First-principles data

ZnAlSb2 (I-42d), 121Sb Mössbauer spectrum
functional: r²SCAN+rVV10
isomer shift at Sb nuclei (InSb standard): 0.44 mm/s
Sb quadrupole coupling constant: -0.97 mm/s
antimony electric field gradient (Vzz): 2.22 ×10²¹ V/m²
Sb quadrupolar asymmetry parameter ηQ: 0.56